Calculated properties

Compound & Case & Functional & Remark & VBM depth below vacuum [eV] \\
\hline
GaSF & sheet & DFT (r2SCAN) & doubtful & 7.40 \\